Computed values

Within DFT-r2SCAN, B_{i} in monoclinic HfO2 (total spin moment of 0 μB in the +3 charge state and 1 μB in the +2 charge state, with a metastable structure in the +3 charge state) (remark: one charge is never the lowest (negative U); the carrier changes its orbital on the way; from an extrapolated curve; such barriers missed their lab check, and real ones can be far lower) is found to have a classical capture barrier from the configuration-coordinate curves (electron capture at charge +3) of 0.05 eV and a Marcus capture barrier (electron capture at charge +3) of 0.05 eV.